DFT results

| Crystal | Symmetry | System | Method | Remark | Integrated spin magnetization in the atom's Voronoi volume [electrons] |
|---|---|---|---|---|---|
| HfO2 | Pca21 | F on O's site next to Sr on Hf's site, charge 0, spin 1/2, on the O site with 3 Hf at a mean 2.10 Å, about C1 symmetry, nucleus: Hf with 7 O at 2.02 to 2.27 Å, 2.08 Å from the atom with the most spin | r²SCAN on HSE06 geometries | this charge is never the stable one; the electron may be partly the host's own | -0.013 |